{"compound": "reidite (ZrSiO4)", "space_group": "I41/a", "method": "PBEsol", "elastic constant C44 [GPa]": 94.68, "Poisson's ratio (Voigt–Reuss–Hill average)": 0.304, "speed of sound (longitudinal, polycrystalline) [km/s]": 8.678, "polycrystalline shear wave velocity [km/s]": 4.607, "θ_D from the mean sound velocity [K]": 716.6, "measured": "ZrSiO4 (metamict zircon): transverse speed of sound 4.086 km/s (298 K, metamict, Hill average of single-crystal constants, ultrasonic pulse); ZrSiO4 (zircon, I41/amd): Poisson's ratio 0.25 (298 K), Debye temperature 725 K (from elastic constants set iii); ZrSiO4 (zircon, metamict): longitudinal speed of sound 8.308 km/s (single crystal, 298 K, metamict (radiation-damaged), Hill average from single-crystal elastic constants, ultrasonic pulse)"}